Compound, System, Functional, Remark, Energy of the final state relative to the neutral passivated site alone and NH3 in the gas [eV]
O_3≡Si• defect near the interface of SiO₂ on the polar faces of 4H-SiC, "4.6 Å into the amorphous SiO2 from interface 1, the Si face, (0001), of 4H-SiC against SiO2, total charge 0, reaction: Si-H + NH3 → Si-NH2 + H2", hybrid DFT (HSE06), one path at one site in one model; an end point may not be fully relaxed; not checked against measurements, -0.24